Ti2NbCu3 [P-6m2] was studied in GGA-PBEsol, where its formation energy per atom equals 0.15 eV atom⁻¹.
Within HLE17, PtLiRbF<sub>6</sub> [#149] is found to have a theoretical band gap E<sub>g</sub> of 3.07 eV.
Sn<sub>2</sub>Mo [#140] was studied in HSE06, where its lowest Γ-point phonon frequency excluding acoustic modes (imaginary reported as negative) equals 106.9 cm^-1.
Within r²SCAN, Ca2SiAl [Cmcm] (on the lattice of Ca2GaAl) is found to have an electron-phonon coupling strength λ of 0.798 and an electron mean free path at room temperature of 3.084 nm.
ScCo2Sn [Fm-3m] (+3% biaxial strain in the (001) plane, other dimensions held) was studied in MS1, where its net magnetization equals 0.52 μB/atom. As measured, unstrained ScCo2Sn (Fm-3m) has a saturation moment per atom of 0.255 μB (at 4.2 or 5 K).
Ta<sub>6</sub>CN<sub>2</sub> [#149] was studied in PET-OMAD-S (machine-learned potential), where its Voigt–Reuss–Hill shear modulus equals 133.7 GPa, its polycrystalline Young's modulus (Hill) equals 343.1 GPa, its c<sub>11</sub> equals 426.6 GPa, its c<sub>12</sub> equals 169.0 GPa, its c<sub>13</sub> equals 189.2 GPa and its c<sub>33</sub> equals 426.9 GPa.
WMoIrRu [Pmmm] was studied in PET-OMat-S (machine-learned potential), where its formation energy per atom equals -0.14 eV atom⁻¹.
Within WC, MgTa2Sn [P4/mmm] is found to have a theoretical band gap E<sub>g</sub> of 0.00 eV.
Mo<sub>2</sub>Nb<sub>3</sub> [#139] was studied in vdW-DF3-opt1, where its formation energy per atom equals -0.11 eV atom⁻¹.
BiAgMgSr [#216] was studied in r²SCAN, where its average v<sub>F</sub> equals 5.180 10⁵ m/s.
Ba2LiO2Br [R-3m] was studied in SevenNet-0 (machine-learned potential), where its Voigt–Reuss–Hill shear modulus equals 10.71 GPa, its polycrystalline Young's modulus (Hill) equals 29.43 GPa, its c<sub>11</sub> equals 52.82 GPa, its c<sub>12</sub> equals 30.75 GPa, its c<sub>13</sub> equals 28.92 GPa and its c<sub>33</sub> equals 70.04 GPa.
AlCu<sub>2</sub>Ag [#187] was studied in LDA, where its formation energy per atom equals -0.03 eV atom⁻¹.